* rhombohedral GaZn2NiSc4 [#166]: r2SCAN volume per atom 17.7 Å3/atom
* orthorhombic InPb2Na2Br7 [#44]: r2SCAN+rVV10 volume per atom 34.6 Å3/atom
* HfTiCoNi [F-43m]: r2SCAN volume per atom 14.7 Å3/atom
* trigonal PdCs2TeO6 [#164]: r2SCAN volume per atom 19.2 Å3/atom
* monoclinic Sm2Ce3LaN6 [#12]: r2SCAN volume per atom 16.6 Å3/atom
* monoclinic ZnAu3Mg [#11]: r2SCAN volume per atom 16.7 Å3/atom
* hexagonal Pd6CaAs4 [#187]: r2SCAN volume per atom 16.9 Å3/atom
* orthorhombic SnGeAs2 [#46]: r2SCAN volume per atom 22.8 Å3/atom
* Sc4Ni2AlGe4 [C2/m]: r2SCAN volume per atom 16.7 Å3/atom
* triclinic C19H11NO3 [#2]: r2SCAN+rVV10 volume per atom 9.5 Å3/atom
* Tl-1212 Cu2YSr2TlO7: r2SCAN+U volume per atom 13.3 Å3/atom
* orthorhombic Y3S4 [#65]: r2SCAN volume per atom 24.0 Å3/atom
* monoclinic NpTlCsTe3 [#11]: r2SCAN+rVV10 volume per atom 39.6 Å3/atom
* cubic AlAgCuY [#216]: r2SCAN volume per atom 18.2 Å3/atom
* Sc2CoAs [P21/m]: r2SCAN volume per atom 17.5 Å3/atom
* orthorhombic Bi3In5 [#65]: r2SCAN+rVV10 volume per atom 28.3 Å3/atom
* HfNbTe4 [P-3m1]: r2SCAN+rVV10 volume per atom 28.9 Å3/atom
* rhombohedral VCu12As3S16 [#161]: r2SCAN volume per atom 18.1 Å3/atom
* RbCN3O6 [P21/c]: r2SCAN volume per atom 13.4 Å3/atom
* Mo3Sb7 [Im-3m]: r2SCAN volume per atom 22.3 Å3/atom
* orthorhombic Cs2CmNb2O7 [#63]: r2SCAN volume per atom 16.2 Å3/atom
* triclinic MoCaLi2Cl8 [#2]: r2SCAN+U+rVV10 volume per atom 23.9 Å3/atom
* LaCu2PuO2S2 [P4mm]: r2SCAN volume per atom 16.4 Å3/atom
* monoclinic Hf3ScMg2N6 [#12]: r2SCAN volume per atom 11.3 Å3/atom